Simulation summary

| crystal | symmetry | case | theory | result |
|---|---|---|---|---|
| IrFeO4 | Cmmm | - | r2SCAN+U | bulk modulus B0 225 GPa |
| dilithium metasilicate (Li2SiO3) | Cmc21 | (100) face | r2SCAN | ionization potential 6.2 eV |
| ThTi2O6 | C2/m | - | HSE06 | static dielectric constant 30 |
| AlCo3Fe2 | P-3m1 | double counting: fixed, bands: r2scan, kelvin: 600 | r2SCAN+DMFT at 600 K with a fixed double counting | resistivity change with the assumed scattering rate scaled by 0.1 5 %; thermoelectric power factor S²σ of the paramagnetic phase at 600 K from DMFT 1.6 μW/(cm K²); electronic contribution to the thermal conductivity of the paramagnetic phase at 600 K (DMFT) 9.2 W/m-K |
| grossite monocalcium dialuminate | - | - | Boltzmann equation in r2SCAN | coherence fraction κC/(κP + κC) at 300 K from r2SCAN BTE calculations 6.95 %; r2SCAN Boltzmann-transport lattice thermal conductivity anisotropy (highest/lowest direction) at 300 K 1.53; lattice thermal conductivity along the least conductive direction at 300 K (BTE, r2SCAN) 7.99 W/m-K; mean relative phonon linewidth at 300 K (BTE, r2SCAN) 1.18 %; r2SCAN direction-averaged lattice thermal conductivity κL at 300 K 9.69 W/m-K |
| Fe17Re12 | I-43m | - | r2SCAN | ρ_calc 13.34 g cm⁻³; decomposition energy (negative if stable) 179 meV/atom; cohesive energy per atom 5.68 eV per atom; total density of states (TDOS) at EF 0.59 per eV per atom |
| CuZrSi2 | P4/nmm | - | r2SCAN | volume per atom 15 Å^3/atom |
| Co3Nb2Si Laves phase | - | - | r2SCAN, harmonic | minimum optical phonon frequency at q = 0 (r2SCAN, imaginary given as negative) 79 1/cm; highest optical phonon frequency at the Gamma point calculated with r2SCAN without LO/TO splitting 448 1/cm; lowest phonon frequency at cell-doubling wave vectors from r2SCAN (negative values denote imaginary modes) 54 1/cm; frequency of the leading phonon instability in r²SCAN (negative, 0 if no mode is unstable) 0 1/cm; maximum phonon wavenumber at the r2SCAN level 448 1/cm; first moment of the normalized r2SCAN phonon density of states 213 1/cm |